Computed values

1. cubic BaCsIn₂O₁₂P₃ (P2₁3), temperature: 300: Boltzmann equation in PET-MAD, on a structure that the potential relaxed and DFT didn't share of the lattice thermal conductivity that is tunnelling between modes at 300 K by the Boltzmann equation in a learned potential 53.16 %, share of the heat-carrying phonons' scattering that is by four-phonon collisions at 300 K by the Boltzmann equation in a learned potential 18.0 %, free path beyond which half of the heat is carried at 300 K by the Boltzmann equation in a learned potential 21.0 nm, lattice thermal conductivity along a at 300 K by the Boltzmann equation in a learned potential 0.93 W/(m K), lattice thermal conductivity along b at 300 K by the Boltzmann equation in a learned potential 0.93 W/(m K), lattice thermal conductivity along c at 300 K by the Boltzmann equation in a learned potential 0.93 W/(m K)